[DFT-LDA] ScCu2GaO4 (space group P-3m1), (11-20) surface, 4.6 Å film: ionization potential = 4.73 eV
[DFT-LDA] Hf3Sb (space group P63/mmc), Ga atom occupying a Sb lattice site (Ga_Sb), 1 in 6 (remark: doubtful: it includes the strain energy of another functional's geometry): substitution energy = 0.06 eV
[GGA-PBEsol] LaB6 (lanthanum hexaboride) (space group Pm-3m), Y atom occupying a La lattice site (Y_La), 1 in 8: substitution energy = 1.17 eV
[RPBE] Pb2ScTaO6 (space group Amm2), Sb substituting for Pb, 1 in 6 (remark: doubtful: it includes the strain energy of another functional's geometry): substitution energy = 1.75 eV